crystal  space group  system  method  remark  result
GaMe3 adsorbed on AlN(0001), with OH on three in four of the top Al atoms and H2O on the rest  -  coverage 1.00 per nm², intact  r²SCAN+rVV10  not checked against measurements; the slab has an unscreened polarization field; the surface is metastable, as it has a lower form; a bond of the surface opens  energy of adsorption, negative when adsorption is favorable -0.88 eV
perovskite-type SrTiO3/SrZrO3 superlattice with (001) interfaces  -  3 and 1 cation planes in turn, stress-free, space group Pc, pseudocubic axes a ≤ b  DFT-LDA  not checked against measurements; the cell is polar, so this may be a frozen ferroelectric's response; its symmetry isn't settled; omits the quantum motion that keeps real SrTiO3 non-polar  P_ionic from formal oxidation states 10.6 μC cm⁻²
amorphous In2O3 network  -  reaction In-O + HCl → In-Cl + H-O of one molecule with one In-O bond, at one 2.27 Å bond picked as typical, with the attacked In bonded to 5 O, and the leaving O to 4 In at angles of 89°, 92° and 115° to the bond  r²SCAN+rVV10  a learned potential made the glass; other bonds change too; the molecule falls apart with no barrier  ZPVE contribution to the reaction energy ΔEr (w.r.t. the gas-phase reactant and guest-free glass) 0.18 eV
HfSiO4  I41/amd  point defect Mn_{i}  DD-RSH-CAM  a lower state may be missing; this method missed its lab check on levels  PL FWHM (300 K, hole capture, initial charge +1) 0.69 eV
Ni-Al compound Ni2Al3  P-3m1  V_Ni–B complex, B next to 8 Al and 3 Ni  RPBE on rescaled r²SCAN geometries  not checked against measurements; the lowest interstitial has a host atom off its site, which may take a high barrier to reach; in the undisturbed crystal it would dissolve less, bind to vacancies more strongly and perhaps move faster  interstitial B–vacancy binding energy without zero-point correction (positive = attractive) 1.15 eV; energy released when the vacancy captures an interstitial B atom (positive if exothermic, with r²SCAN zero-point correction) 1.15 eV
isolated Nb atom on defective free-standing ML 1T-SnS2 (one V_S, upper S sublayer)  -  where it lands from above  r²SCAN+rVV10  -  Bader partial charge of niobium 1.20 e; Hirshfeld spin moment of Nb 0.87 Bohr magnetons; total spin moment M_tot 1 Bohr magnetons; nearest-neighbor Nb–S distance 2.35 Å; nearest-neighbor Nb–Sn distance 2.71 Å
CH3OH* → CH2OH* + H* on Rh(111) precovered with 11.9 O/nm²  -  1.01 nm² cell  harmonic transition-state theory on r²SCAN+rVV10//rev-vdW-DF2  the same calculation in rev-vdW-DF2 missed its lab check on clean surfaces' barriers; the layer rearranges into a higher form than its reference, and a lower one may exist; the barrier may be too high, as the path starts above the reactants' lowest state; the slab's lower magnetic state isn't used  log10(k_rev/s⁻¹) at 300 °C, per site at unit coverages 10.4
an extra N atom in amorphous Ru37Ta37N26  -  in one cell, at the most stable site, with nearby atoms Ta 2.05, Ta 2.05, Ta 2.09, Ru 2.17 Å away, without zero-point energy  RPBE on rescaled r²SCAN geometries  not checked against measurements; a learned potential made the glass  incorporation energy per atom at the most stable site (N2 gas reference) -0.84 eV
Be at the coincidence interface of Cu(111) with N-terminated TiN(111)  -  substituting on the most open Cu site, one solute atom per 0.66 nm², matched at 4:3 surface cells, rotated by 30°, TiN strained by -2.4% and -2.4%  DFT (r2SCAN)  not checked against measurements; an idealized interface, with no sites tried inside the TiN  segregation energy relative to a substitutional site in bulk Cu (negative = favorable segregation) -0.02 eV
wurtzite BeO  P63mc  point defect Gd_{Be}, in the growth that favours it most, with chemical potentials relative to the elements of -0.68 eV for Gd and -0.16 eV for Be  r²SCAN with HSE06 band edges  an unsure finite-size correction; the guest's 4f shell is frozen; not checked against measurements  defect formation energy of the -3 charge state for EF at the valence band edge 33.95 eV; defect formation energy of the -4 charge state for EF at the valence band edge 44.15 eV; defect formation energy of the -5 charge state for EF at the valence band edge 53.65 eV
OH-covered a-SiO2 with 4.1 OH sites per nm²  -  reaction O-H* + O-As(NMe2)2* → (O)2As(NMe2)* + HNMe2 (later ligand exchange; following O-H* + As(NMe2)3 → O-As(NMe2)2* + HNMe2; the grafted As is bonded to one O of the surface), 1.45 nm² cell  r²SCAN+rVV10  this method missed its lab check on barriers; a lower path may exist; one patch of a glass that a learned potential made; the saddle covers only part of the step  activation energy 0.92 eV; transition-state energy relative to the adsorbed products 0.64 eV
Si solute at the Σ11 (332)/[1-10] symmetrical tilt grain boundary of bcc W  -  one solute atom per 0.94 nm²  DFT (PBEsol)  the same calculation in r2SCAN missed its lab check  minimum segregation energy over all sites, relative to a substitutional site in bulk W (negative if bound) -1.09 eV
TiO2 (anatase) (001) surface, clean before treatment, with O loss of 3.1 atoms/nm² compensated by 2 Br per lost O  -  1.28 nm² cell  HSE06//r²SCAN+rVV10  a rebuilt layer, which a real surface needn't reach; the starting surface has a lower form  vacuum level shift relative to the unmodified surface, referenced to the electrostatic potential deep in the slab 1.25 eV
O interstitial near where Al2SiO5 meets the (0001) face of GaN  -  0.0 Å into the amorphous Al2SiO5 from interface 2, the N face, (000-1), of GaN against Al2SiO5, bonded to 1 Al + 3 Ga at charge +2, bonded to 1 Ga + 2 Si at charge -2  hybrid DFT (HSE06)  one site in one model  M_tot (spin) for charge state 0 0.00 Bohr magnetons; nearest-neighbor distance of the O atom, to N, charge state 0 1.446 Å; intrinsic atomic orbital (IAO) partial charge of O in charge state 0 -0.56 e
isolated slab with 6 metal-atom layers built from bulk P21/c ZrO2 in the (001) orientation  -  2×1 cell, bare, doped with 1 Al for Zr and 1 F for O per 54 Å² cell, dopants in the middle layers  one-shot HSE06 on r²SCAN+rVV10 orbitals and geometries  not checked against measurements  E_sol(Al) per Al, corundum and HF absorbed, monoclinic ZrO2 and H2O expelled 0.313 eV per Al
alpha-Al2O3  R-3c  Ca on Al's site next to La on Al's site, charge 0, spin 1/2, about C1 symmetry, nucleus: Al with 6 O at 1.86 to 1.99 Å, 1.86 Å from the atom with the most spin  hybrid DFT (HSE06)  the isotropic part lacks core polarization  smallest-magnitude principal component of A(²⁷Al) -10.3 MHz; intermediate-magnitude principal value of the ²⁷Al hyperfine tensor -12.0 MHz; ²⁷Al principal hyperfine constant Aii (largest in magnitude) -12.8 MHz
amorphous form of InGaZnO4  -  O atom (bonded to 2 In, 1 Ga and 1 Zn; 2.91 Å from the defect) at an O vacancy holding one H (charge -1; as H on metal; the missing O was bonded to 1 In, 1 Ga and 1 Zn; nearest metals Zn at 1.7 Å, In at 1.9 Å, Ga at 2.3 Å, Ga at 2.6 Å and Ga at 3.1 Å)  LAK on r²SCAN geometries  such values missed their lab check; a learned potential made the glass; it may ionize in a larger cell; metals trap two of the electrons, and in HSE06 such forms are almost never as stable as charge +1  ¹⁷O QCC (C_Q) -1.55 MHz
gas-phase dissociative electron attachment e⁻ + Htriaz → (CH3)2CHNN⁻ (as loosely held pieces) + NHiPr  -  parent molecule: 1,3-diisopropyltriazene  CCSD(T)//ωB97X-D3(BJ)  not checked against measurements  thermochemical threshold Eth(0 K) 1.20 eV
gaseous P(NH2)(OtBu)2  -  name: aminobis(tert-butoxy)phosphine  ωB97M-V//ωB97X-D3(BJ)  the ion is at best metastable  contribution of oxygen 2p atomic orbitals to the molecular orbital holding the excess electron in the dissociated anion 42 %; contribution of phosphorus 3p atomic orbitals to the molecular orbital holding the excess electron in the dissociated anion 23 %; contribution of phosphorus 3s atomic orbitals to the molecular orbital holding the excess electron in the dissociated anion 15 %; contribution of nitrogen 2p atomic orbitals to the molecular orbital holding the excess electron in the dissociated anion 5 %; contribution of carbon 2p atomic orbitals to the molecular orbital holding the excess electron in the dissociated anion 5 %; excess-electron orbital weight outside the occupied shells of the isolated atoms (dissociated anion) 6 %
electron ionization of gaseous AuCl(PF3) with neutral loss of AuCl to leave PF3⁺ and 2 free electrons  -  -  CCSD(T)//ωB97X-D3(BJ)  not checked against measurements  thermochemical threshold Eth(0 K) 13.71 eV
ZrO2(001) (monoclinic, clean surface)  -  ordered monolayer of the thiol C10H5F17S (R-SH → RS* + H*, R = 1H,1H,2H,2H-perfluorodecyl, H* on a surface anion), 2.48 molecules per nm², 2 per cell  optB88-vdW on rev-vdW-DF2 geometries  this kind of calculation missed its lab check; such changes were mostly too negative; the surface may rebuild to a lower form; includes a rearrangement of the surface  work function change upon coating (vacuum level shift, no band bending) 0.37 eV
amorphous InZnO_x (In/Zn = 2/1)  -  O atom (neighbours In at 2.07 Å (which has 5 O), In at 2.10 Å (5 O), In at 2.13 Å (5 O); 2.63 Å from the defect) at an O vacancy (charge 0; the missing O was bonded to 3 In and 1 Zn; nearest metals In at 1.6 Å, In at 2.1 Å, In at 2.4 Å, Zn at 2.7 Å and In at 3.7 Å), 1 eV broadening, energy scale calibrated to ZnO's measured peak  LAK with a full core hole on r²SCAN geometries  such values missed their lab check; a learned potential made the glass; it may ionize in a larger cell  O K-edge absorption onset at a cross section of 0.25 Mb 531.27 eV; intensity-weighted mean energy of the O K-edge absorption (528–548 eV) 538.26 eV; position of the 1st of 3 absorption peaks at the O K edge 532.8 eV; O K-edge photoabsorption peak location (no. 2 of 3) 536.9 eV; O K-edge absorption peak energy (3rd of 3 peaks) 546.9 eV
nitrogen substituting for oxygen near the interface of amorphous Al2O3 on amorphous InGaZn4O7  -  6.4 Å into the amorphous InGaZn4O7 from interface 1, at a site bonded to 1 Ga + 1 In + 2 Zn  HISS  one site in one model; includes a wider rearrangement of the stack; the same calculation in HSE06 missed its lab check  +2/+1 CTL referenced to the VBM of amorphous InGaZn4O7 1.91 eV; +1/-1 CTL referenced to the VBM of amorphous InGaZn4O7 1.98 eV
otherwise H-saturated 3C-SiC(001)-2×1 slab  -  reaction CH3* → CH2* + H* (decomposition of an adsorbed fragment; the group's H moves to a surface Si atom that is bonded to its site) at the two atoms of one dimer (Si-CH3 and bare Si), 1.52 nm² cell  r²SCAN+rVV10  not checked against measurements  reaction energy (negative = exothermic) 0.55 eV
gas-phase ligand exchange Mo(CH2CHCH2)Cp(CO)2 + SiH3N(CH3)2 → Mo(N(CH3)2)Cp(CO)2 + SiH3CH2CHCH2  -  -  ωB97M-V//ωB97X-D3(BJ)  -  Eckart tunneling correction factor for the highest transition state at 100 °C 1; Eckart tunneling correction factor for the highest transition state at 200 °C 1; Eckart tunneling correction factor for the highest transition state at 300 °C 1; Eckart tunneling correction factor for the highest transition state at 400 °C 1
Ni-Al compound NiAl  Pm-3m  vacancy-mediated migration of In, starting from In on Ni's site and a vacancy of Ni, whose lowest pair has In moved to Al's site  RPBE on r²SCAN geometries  not checked against measurements; an upper bound; activation energies built on it missed their lab check  barrier to long-range 3D migration 2.41 eV; highest saddle-point energy for solute jumps, relative to the most stable solute–vacancy pair 1.09 eV
C in-diffusion at the Si-terminated (011) surface of MnP-type RhSi  -  axes b < a < c, 1.3 C atoms/nm², from its most stable site up to 2.15 Å deep to that 2.15 to 4.3 Å deep  BEEF-vdW + harmonic transition-state theory on rescaled rev-vdW-DF2 geometries and vibrations  not checked against measurements  log10 of the rate coefficient in 1/s at 200 °C 0.4; log10 of the rate coefficient in 1/s at 300 °C 2.7; log10 of the rate coefficient in 1/s at 400 °C 4.3
bond scission in Al(CH3)3* to give Al(CH3)2* and CH3* on Al-terminated Al3Ti(110) with a pre-existing I adlayer of 6.4 atoms per nm²  -  1.4 nm² cell  rev-vdW-DF2  this method missed its lab check on clean surfaces' barriers; the layer has a lower arrangement that the search missed; the layer rearranges into a higher form than its reference, and a lower one may exist  barrier height from the adsorbed reactant to the transition state 0.96 eV; apparent activation energy relative to the gas-phase reactant 0.45 eV
Ga_As near the Al2O3/cation-terminated In0.5Ga0.5As(001) interface  -  0.7 Å into the In0.5Ga0.5As from interface 2, the lower cation-terminated (001) face of In0.5Ga0.5As against Al2O3, at a site bonded to 2 Ga + 2 In  DFT (r2SCAN)  one site in one model; shallow levels aren't counted; includes a wider rearrangement of the stack; the defect moves or rebonds away from this site  lowest-energy charge state over the entire In0.5Ga0.5As bandgap 2 e
gaseous Al(acac)  -  name: (acetylacetonato)aluminium  binary-encounter-Bethe (BEB) theory on G0W0 levels//ωB97X-D3(BJ)  not checked against measurements  total electron impact ionisation cross-section at 50 eV 17.9 Å²; total electron impact ionisation cross-section at 70 eV 18.8 Å²; total electron impact ionisation cross-section at 100 eV 18.2 Å²; total electron impact ionisation cross-section at 200 eV 14.5 Å²; total electron impact ionisation cross-section at 500 eV 8.52 Å²; total electron impact ionisation cross-section at 1000 eV 5.17 Å²
the transition state for diffusion of P into the Si-terminated hexagonal MoSi2(10-11) surface  -  1.4 P atoms/nm², between its most stable site on the surface and that up to 2.15 Å deep  rev-vdW-DF2  the saddle leads to a state with a displaced host atom  maximum atomic displacement d_max in the host 1.60 Å; deformation energy E_def of the host lattice 4.07 eV
unsupported (011) nanosheet comprising 8 cationic layers of orthorhombic Pca21-Hf0.5Zr0.5O2  -  polar axis c, Hf and Zr in alternate planes, with 1 × (F⁻ added on the positive face and O replaced by F on the negative face) per 37 Å² cell  r²SCAN+rVV10  not checked against measurements; the bare film is only metastable  formation energy per surface charge pair from the bare film and HF, with H2O as byproduct (negative values are favorable) -3.985 eV; IP − IP_bare (each from the bulk valence band edge and averaged over both faces) 1.36 eV